Calculated properties

Compound; Case; Functional; Remark; net W atom uptake per ALD cycle at 100 °C [atoms/nm²]; net W atom uptake per ALD cycle at 300 °C [atoms/nm²]
thermal ALD of W on W(110) using WCl5 and N2H4; doses: 10 Pa for 2 s then 100 Pa for 10 s, with 5 s purges; a mean-field microkinetic model on rev-vdW-DF2 (worse than guessing on published processes); "this model missed its lab check; saturation is unsure, as dense layers rebuild the surface; no growth of W, with solid W2N favoured; that may be false, as this functional puts deposition too far uphill"; 0.00; 0.00